{"compound": "Rh2WO6", "space_group": "P-31m", "method": "PBEsol", "magnetic moment per atom [μB per atom]": 0.00}
{"compound": "stannic oxide", "space_group": "P-3m1", "method": "r2SCAN+rVV10", "magnetic moment per atom [μB per atom]": 0.00}
{"compound": "Mg15BeO16", "space_group": "P42/nmc", "method": "r2SCAN0", "magnetic moment per atom [μB per atom]": 0.00}
{"compound": "Y3InSbAsTe2", "space_group": "R3m", "method": "r2SCAN", "magnetic moment per atom [μB per atom]": 0.00}